Calculated properties

Formula, Symmetry, System, Functional, Result
orthorhombic ordered Ta0.25Nb0.75C, Pmmm, uniaxially strained by +1.5% along [001], DFT (r2SCAN), "density of states within about 0.2 eV of the Fermi level 0.333 states/eV per atom; energy relative to the unstrained cell 3.630 meV/atom; uniaxial stress, positive in tension 6.718 GPa"
cubic Be4TiV intermetallic, F-43m, -, CHGNet 0.3.0 (machine-learned potential), volume 10.4 Å³ per atom
rhombohedral tantalum molybdenum nitride TaMo3N4, R-3m, under 1.5 GPa, DFT (r2SCAN), density of states within about 0.2 eV of the Fermi level 0.607 states/eV per atom
tetragonal cesium silicide CsSi, I41/acd, "(100) plane strained biaxially by +2.25%, remaining dimensions unchanged", DFT-PBE, electron effective mass 0.51 electron masses